Compound; Symmetry; Case; expt.; Method; Computed energy gap [eV]
ordered WSe0.5Te1.5; Cm, No. 8; sheet, 2-layer; -; HSE; 1.31
FrAuSe(100) slab; Cmcm, No. 63; t_film = 10.9 Å; -; sX-LDA; 1.86
ZnTa2O6; P42/mnm; (100) surface, 9.5 Å film; bulk ZnTa2O6 (Pbcn): band gap 4.36 eV; HSE; 4.98
Cu2CrS4; P-42m, No. 111; sheet, 1-layer-thick film; -; HISS; 1.55
Ba2CdB2O6(100) slab; C2/m, No. 12; t_film = 8.5 Å; -; HSE; 4.08
ordered NbTe0.75Se0.25S; Pm, No. 6; -; -; SCAN+rVV10; 0.00
ZnMoF6; C2/m, No. 12; -; -; HSE03; 1.90
LaTi2Ga4; -; (100) film, approximately 14 Å thick, indexed in the unit cell of the ordered structure; -; HSE; 0.00